At the B2GP-PLYP-D3(BJ)//ωB97X-D3(BJ) level, the gas-phase dissociative electron attachment e⁻ + GaCl2(OiPr) → GaCl(OiPr)⁻ + Cl (remark: not checked against measurements) shows a thermodynamic threshold energy at 0 K of 1.53 eV.
At the harmonic transition-state theory on optB88-vdW//rev-vdW-DF2 level, the reaction CH2N* → CH2* + N* on Co(0001) (remark: the same calculation in rev-vdW-DF2 missed its lab check on barriers) shows a log10 of the rate constant of the forward reaction in s⁻¹ at 200 °C of -1.0, a log10 of the rate constant of the forward reaction in s⁻¹ at 300 °C of 1.4, a log10 of the rate constant of the forward reaction in s⁻¹ at 400 °C of 3.2 and a log10 of the backward rate constant in site⁻¹ s⁻¹ at 300 °C and unit coverages of 2.2.
According to ωB97X-D3(BJ), gaseous Ir(hfac)⁺ (doublet, cation of: (hexafluoroacetylacetonato)iridium) has a net atomic charge of iridium in the Hirshfeld scheme of 0.76 e, a Hirshfeld charge on the hexafluoroacetylacetonato ligand of 0.24 e, a Hirshfeld atomic spin population of iridium of 0.99 and a Hirshfeld spin population on the hexafluoroacetylacetonato ligand of 0.01.
At the PBE0-D3(BJ) level, the gas-phase reaction MoH2Cp2 → MoCp2 + H2 (remark: not checked against measurements) shows an enthalpy of reaction at 298 K of 112.4 kJ/mol and a ΔrS at 298 K, 1 bar of 148 J/(mol K).
According to r2SCAN+rVV10 with HSE06 band edges, substitutional Be on the Mo site in molybdenite (molybdenum disulphide) [P6₃/mmc] (remark: a further charge may be stable) has a highest stable charge state of 0.00 e and a lowest stable charge state q of -2 e.
According to r2SCAN meta-GGA, an In atom (bonded to 5 O; to 6 O without the defect; 2.59 Å from the defect) at an O vacancy (charge +2; the missing O was bonded to 4 In; nearest metals In at 2.3 Å, In at 2.5 Å, In at 2.5 Å, In at 2.6 Å and In at 3.1 Å) in In₂O₃ with an amorphous structure (remark: such values missed their lab check, which had only other elements; a learned potential made the glass) has a ¹¹⁵In NQCC (C_Q) of 154 MHz and an EFG asymmetry parameter η of 0.71.
At the PBEsol + Landauer transport level, the Si-rich antiphase boundary on (0 0 1) with displacement vector 1/3[0 0 -1] in C11b WSi2 (remark: the same calculation in r2SCAN missed its lab check on pure metals' clean boundaries; sensitive to the cell, as the crystal has few channels) shows a specific resistance of 3.07 fΩ m², an average reflection probability R of 31.6 % and a Landauer conductance per unit area of 0.1028 ×10¹⁵ S/m².
At the a mean-field microkinetic model on RPBE//rev-vdW-DF2 (worse than guessing on published processes) level, Ru growth on Ru(0001) by thermal ALD, half-cycle A: Ru(tmm)(CO)₃, half-cycle B: CH₃CH(CH₃)OH (doses: 10 Pa for 2 s then 100 Pa for 10 s, with 5 s purges, tmm: trimethylenemethane) (remark: this model missed its lab check; the model has no sink for the precursor's carbon, so any that stays limits growth; no growth of Ru, with solid C favoured; that may be false, as this functional puts deposition too far uphill) shows a net growth per cycle (GPC) of Ru at 100 °C of 0.00 atoms/nm², a net growth per cycle (GPC) of Ru at 200 °C of 0.00 atoms/nm², a net growth per cycle (GPC) of Ru at 300 °C of 0.00 atoms/nm² and a net growth per cycle (GPC) of Ru at 400 °C of 0.00 atoms/nm².
At the HSE06 hybrid DFT level, interstitial K in α-MoO3 [Pnma] shows a closest potassium–oxygen distance, charge state +1 of 2.24 Å and a closest potassium–oxygen distance, charge state 0 of 2.28 Å.
According to HSE06 on r2SCAN geometries, a Zn atom (bonded to 4 O; 3.50 Å from the defect) at an O vacancy (charge 0; the missing O was bonded to 1 In and 2 Ga; nearest metals Ga at 1.2 Å, In at 1.9 Å, Ga at 2.1 Å, Ga at 3.3 Å and Zn at 3.4 Å) in a-InGaZnO (In:Ga:Zn = 2:1:2) (remark: such values missed their lab check; a learned potential made the glass; it may ionize in a larger cell) has a nuclear quadrupole coupling constant C_Q of ⁶⁷Zn of 16.0 MHz.
At the HSE06 hybrid DFT level, La on Hf's site in monoclinic HfO2 [P21/c] (net spin 3 μB at charge +2 and 2 μB at charge +1) (remark: the same atoms are lower as another defect; the host itself traps this carrier about as well) shows an E(2+/1+) - E_VBM of 0.23 eV and an E_CBM - E(2+/1+) of 5.49 eV.
According to RPBE on r2SCAN+rVV10 geometries, Au adatom on a free-standing 1T-ZrS₂ monolayer with a nearest-neighbour S divacancy across the layer, one vacancy in the top and one in the bottom face (remark: the same calculation in r2SCAN+rVV10 missed its lab check; the empty opening is metastable) has a binding energy at the global-minimum site with respect to the free atom, positive if bound of 3.21 eV, a relative energy of the permeation transition state (reference: isolated atom) of -1.80 eV, an energy of the lowest-energy site referenced to the adatom on the pristine sheet of -2.46 eV and an energy of the penetration transition state referenced to the adatom on the pristine sheet of -1.05 eV.
At the DLPNO-CCSD(T)/CBS//B3LYP-D4 plus ωB97M-V/SMD solvation with no outer waters level, the aqueous equilibrium [Cu(H2O)4]⁺ + SO4²⁻ ⇌ [Cu(SO4)(H2O)3]⁻ + H2O (ligand, in any protonation state: sulfate) (remark: the same calculation in ωB97M-V/SMD missed its lab check; the method's mean absolute error on like measurements is 9.5 log units) shows a log10 of the association constant at 25 °C of 7.5.
According to HSE06 on r2SCAN geometries, an O atom (bonded to 1 In and 2 Ga; 2.62 Å from the defect) at an O vacancy holding one H (charge -1; as H on metal; the missing O was bonded to 1 In, 1 Ga and 2 Zn; nearest metals Ga at 2.0 Å, In at 2.1 Å, Zn at 2.3 Å, Zn at 2.4 Å and In at 3.6 Å) in amorphous InGaZnO4 (remark: such values missed their lab check; a learned potential made the glass; it may ionize in a larger cell; metals trap two of the electrons, and in HSE06 such forms are almost never as stable as charge +1) has a ¹⁷O QCC (C_Q) of 5.42 MHz.
At the DFT (PBEsol) level, the band of the O-H stretch of OH bonded to Si (one mode per cell) at the reacting site after the step O-H* + SiH3(NiPr2) → O-SiH3* + HNiPr2 on OH-terminated amorphous SiO₂ (4.1 OH nm⁻²) (1.5 nm² cell) (remark: not checked against measurements; one small patch, and a learned potential made the glass; the product may have lower forms) shows an IR band intensity per simulation cell (electric field along the surface normal) of 11 km/mol.
At the rev-vdW-DF2 level, the reaction Rh(MeCp)* + O* → Rh* + cyclo[C(CH3)(O)CHCHCHCH]* on Rh(111) (remark: this method puts whole depositions too far uphill) shows a ΔE_r (each adsorbed species calculated separately) of 1.11 eV.